First-principles data

Co1 O8 P2 Sn1 in P2_1/m, No. 11 was studied in r²SCAN+U, where its 3p orbital population per P atom (occupied states) equals 1.1, its occupied P 3p band centre relative to the VBM equals -6.04 eV, its 2p orbital population per O atom (occupied states) equals 5.0 and its occupied O 2p band centre relative to the VBM equals -3.89 eV.